BEEF-vdW predicts that hcp yttrium [P6$_3$/mmc] has an elastic tensor component C$_{66}$ of 26.2 GPa. Experiment gives Y (P63/mmc) a C66 of 24.7 GPa (hcp, 300 K).